Calculated properties

At the r2SCAN level, SrAsO₃ (No. 1) (remark: signs depend on the cell's orientation) shows a second-order non-linear optical coefficient d14 of 1.63 pm/V, a second-order non-linear optical coefficient d13 of -1.13 pm/V, a second-order non-linear optical coefficient d33 of 1.11 pm/V, a second-order non-linear optical coefficient d22 of -0.87 pm/V, a second-order non-linear optical coefficient d12 of 0.84 pm/V and a second-order non-linear optical coefficient d31 of 0.64 pm/V.